Computed values

KLiZnGeP4 (I-4) by r²SCAN => formation energy -0.43 eV/atom
rhombohedral H$_{2}$N$_{6}$Ti$_{5}$ (R$\bar{3}$m) by r²SCAN => formation energy -1.52 eV/atom